{"compound": "Ca2HfVO6", "space_group": "No. 14", "method": "r²SCAN+U", "local magnetic moment on V [Bohr magnetons]": 0.80}